DFT results

Crystal & System & Functional & Remark & Result \\
\hline
uncovered (10$\bar{1}$0) surface of hexagonal wurtzite-type ZnO & ordered monolayer of the phosphonic acid C6H7O3P (R-PO(OH)2 → RPO3H* + H*, R = phenyl, H* on a surface anion), 3.98 molecules/nm², 2 per cell & rev-vdW-DF2 & protons moved, so the layer isn't quite the equation's product & mean number of surface anchoring bonds 2 per molecule; bond length ⟨r(O_mol–Zn_surf)⟩ 2.03 angstrom \\
pristine ($\bar{1}$11) facet of monoclinic-phase HfO$_{2}$ & ordered monolayer of the carboxylic acid C7HF5O2 (R-COOH → RCOO* + H*, R = pentafluorophenyl, H* on a surface anion), 3.44 molecules/nm², 3 per cell & rev-vdW-DF2 & - & mean number of surface anchoring bonds 2 per molecule; bond length ⟨r(O_mol–Hf_surf)⟩ 2.23 angstrom \\
bare Al(111) & ordered monolayer of the amine C6H7N (R-NH2 → RNH2*, R = phenyl), 4.15 molecules per nm², 2 per cell & rev-vdW-DF2 & not every molecule is bonded to the surface & mean number of surface anchoring bonds 0.5 per molecule; adsorbate–surface N–Al bond length 2.16 angstrom \\
unpassivated (110) face of rutile-structured SnO$_{2}$ & ordered monolayer of the sulfonic acid C6H6O3S (R-SO3H → RSO3* + H*, R = phenyl, H* on a surface anion), 2.33 molecules/nm², 1 per cell & rev-vdW-DF2 & sensitive to the slab's thickness & mean number of surface anchoring bonds 2 per molecule; bond length ⟨r(O_mol–Sn_surf)⟩ 2.19 angstrom \\
pristine (001) facet of monoclinic-phase WO$_{3}$ & ordered monolayer of the carboxylic acid C8H8O2 (R-COOH → RCOO* + H*, R = benzyl, H* on a surface anion), 3.69 molecules/nm², 2 per cell & rev-vdW-DF2 & protons moved, so the layer isn't quite the equation's product & mean number of surface anchoring bonds 1 per molecule; bond length ⟨r(O_mol–W_surf)⟩ 2.25 angstrom \\
bare AlN(10-10) & ordered monolayer of the phosphonic acid C2H7O3P (R-PO(OH)2 → RPO3H* + H*, R = ethyl, H* on a surface anion), 2.59 molecules per nm², 2 per cell & rev-vdW-DF2 & protons moved, so the layer isn't quite the equation's product & mean number of surface anchoring bonds 2 per molecule; bond length ⟨r(O_mol–Al_surf)⟩ 1.76 angstrom \\